First-principles data

Calculations on a fluorine-for-oxygen substitution (FO) in sodium sulfite (P-3) (1 in 18) with DFT (PBEsol) yield a net spin moment of the cell of 1 μB and a largest spin moment on one atom of 0.190 μB. With rSCAN, we obtain for a neutral oxygen self-interstitial (O_i) in V2SrBa2O8 (R-3m) (26-atom cell) a net spin moment of the cell of 2 μB and a largest spin moment on one atom of 1.129 μB. With GAM, we obtain for a palladium-for-yttrium substitution (PdY) in M-yttrium tantalate (1 in 4) a net spin moment of the cell of 1 μB and a largest spin moment on one atom of 0.572 μB. With r2SCAN+D3(BJ), we obtain for an aluminum-for-mercury substitution (AlHg) in HgAg2SiSe2Te2 (C2) (1 in 4) (remark: doubtful) a net spin moment of the cell of 0.462 μB and a largest spin moment on one atom of 0.073 μB. With HSE06 hybrid DFT, we obtain for a lanthanum-for-strontium substitution (LaSr) in MgSrSe2 (R-3m) (1 in 7) (remark: doubtful) a net spin moment of the cell of 0.250 μB and a largest spin moment on one atom of 0.064 μB. With r2SCAN+rVV10, we obtain for an iron-for-indium substitution (FeIn) (site 2 of 4) in In4NAs3 (P21) (1 in 16) (remark: doubtful: the moment doesn't fit the electron count, so bands are partly filled on this k-mesh) a net spin moment of the cell of 3.149 μB and a largest spin moment on one atom of 3.080 μB. Calculations on an indium-for-germanium substitution (InGe) in calcium orthogermanate (Fddd) (1 in 4) with DFT-LDA yield a net spin moment of the cell of 1 μB and a largest spin moment on one atom of 0.179 μB. With TASK, we obtain for a neutral boron vacancy (VB) (site 1 of 2) in Al3YbB4O12 (R32) (40-atom cell) (remark: 4f levels left out; 4f moments left out) a net spin moment of the cell of 3 μB and a largest spin moment on one atom of 0.827 μB. Calculations on an Au substitutional on Te (6-fold site) in Te4O9 (R-3) (on 1 of 8 sublattice sites) with DFT-LDA yield a net spin moment of the cell of 0.966 μB and a largest spin moment on one atom of 0.060 μB. Calculations on a bismuth-for-silicon substitution (BiSi) in YKSiS4 (P21) (1 in 4) with mBEEF yield a net spin moment of the cell of 0.998 μB and a largest spin moment on one atom of 0.252 μB. Calculations on a phosphorus-for-sulfur substitution (PS) in TlYSSe (P63mc) (1 in 8) with r2SCAN meta-GGA (remark: doubtful: the moment doesn't fit the electron count, so bands are partly filled on this k-mesh) yield a net spin moment of the cell of 0.887 μB and a largest spin moment on one atom of 0.303 μB. Calculations on a chromium-for-titanium substitution (CrTi) in LT-PtTiGe (12.5% Cr) with r2SCAN meta-GGA yield a net spin moment of the cell of 2 μB and a largest spin moment on one atom of 2.968 μB. Calculations on an arsenic-for-oxygen substitution (AsO) in RuLaBa2O6 (R-3) (1 in 18) with r2SCAN meta-GGA (remark: not the ground state) yield a net spin moment of the cell of 8 μB and a largest spin moment on one atom of 1.712 μB. Calculations on a lead-for-scandium substitution (PbSc) in thortveitite-type scandium pyrogermanate (25% Pb) with DFT (PBEsol) (remark: doubtful) yield a net spin moment of the cell of 0.241 μB and a largest spin moment on one atom of 0.047 μB. Calculations on a germanium-for-phosphorus substitution (GeP) in ScNaP2S6 (Fdd2) (25% Ge) with DFT (PBEsol) (remark: doubtful) yield a net spin moment of the cell of 0.333 μB and a largest spin moment on one atom of 0.048 μB. With r2SCAN+D3(BJ), we obtain for a magnesium-for-aluminum substitution (MgAl) in Al2GaInN4 (I-42m) (1 in 8) a net spin moment of the cell of 0.926 μB and a largest spin moment on one atom of 0.131 μB. With r2SCAN+D3(BJ), we obtain for a neutral indium vacancy (VIn) in β-indium monoselenide (P63/mmc) (32-atom cell) (remark: doubtful: the moment doesn't fit the electron count, so bands are partly filled on this k-mesh) a net spin moment of the cell of 0.654 μB and a largest spin moment on one atom of 0.048 μB. Calculations on an iron-for-germanium substitution (FeGe) in ScGeNbO6 (P42nm) (25% Fe) with optB88-vdW (remark: doubtful: the moment doesn't fit the electron count, so bands are partly filled on this k-mesh) yield a net spin moment of the cell of 3.331 μB and a largest spin moment on one atom of 2.630 μB. Calculations on Mg substituting for As in AsOF (P21/c) (1 in 8) with r2SCAN meta-GGA yield a net spin moment of the cell of 1 μB and a largest spin moment on one atom of 0.191 μB. With DFT (PBEsol), we obtain for a neutral gallium vacancy (VGa) (site 1 of 5) in AlGa5P5As (P3m1) (48-atom cell) (remark: doubtful: the moment doesn't fit the electron count, so bands are partly filled on this k-mesh) a net spin moment of the cell of 0.556 μB and a largest spin moment on one atom of 0.144 μB. Calculations on a silver-for-zinc substitution (AgZn) in ilmenite-type zinc metasilicate (R-3) (1 in 8) with r2SCAN meta-GGA yield a net spin moment of the cell of 1 μB and a largest spin moment on one atom of 0.457 μB. With vdW-DF2, we obtain for Nb substituting for Si in wadsleyite (Mg2SiO4) (Imma) (1 in 4) a net spin moment of the cell of 1 μB and a largest spin moment on one atom of 0.725 μB. With DFT (PBEsol), we obtain for a titanium-for-iridium substitution (TiIr) in IrCuS2 (P21/m) (1 in 8) (remark: doubtful: the moment doesn't fit the electron count, so bands are partly filled on this k-mesh) a net spin moment of the cell of 0.809 μB and a largest spin moment on one atom of 0.428 μB. Calculations on an antimony-for-silicon substitution (SbSi) in wurtz-kesterite ZnAg2SiS4 (1 in 4) with DFT (PBEsol) yield a net spin moment of the cell of 0.926 μB and a largest spin moment on one atom of 0.135 μB.